[GGA-PBEsol] GeSiC [C2/m, #12]: density of states within about 0.2 eV of the Fermi level = 0.074 states/eV per atom
[r2SCAN+SOC] CaPtGa (010) [Pnma, #62], 8.8 Å film: density of states within about 0.2 eV of the Fermi level = 0.531 states/eV per atom